DFT results

formula  case  functional  remark  ¹¹⁵In C_Q [MHz]
reduced-density amorphous InGaZnO<sub>4</sub> (ρ = 4.75 g cm⁻³)  In atom (bonded to 5 O at 2.08 to 2.25 Å), defect-free, melt-quenched sample 7  LAK on r2SCAN geometries  such values missed their lab check, which had only other elements; a learned potential made the glass  214